Calculations on the product complex formed when WF6 is protonolyzed by CH3C(O)OH in the gas phase to W(CH3C(O)O)F5 and HF (singlet spin state) with ωB97X-D3(BJ) yield a r_W–F (bond cleaved in the reaction) of 4.74 Å, a Mayer bond order of the reaction's scissile W–F bond of 0.00, a r_H–O (bond cleaved in the reaction) of 1.81 Å, a Mayer bond order of the reaction's scissile H–O bond of 0.04, a r(W–O) for the bond made in the reaction of 2.15 Å and a bond order (Mayer) of the W–O bond formed on going from reactants to products of 1.18.
With ωB97X-D3(BJ), we obtain for the reactant complex (RC) for WF6 + Si(NH2)(OSiH3)3 → W(NH2)F5 + SiF(OSiH3)3 in the gas phase (singlet; second reactant: a molecular model of an amino group on oxide; surface modeled: silicon oxynitride) a r_W–F (bond cleaved in the reaction) of 1.89 Å, a Mayer bond order of the reaction's scissile W–F bond of 0.90, a r_Si–N (bond cleaved in the reaction) of 1.79 Å, a Mayer bond order of the reaction's scissile Si–N bond of 0.96, a r(W–N) for the bond made in the reaction of 2.26 Å and a bond order (Mayer) of the W–N bond formed on going from reactants to products of 0.56.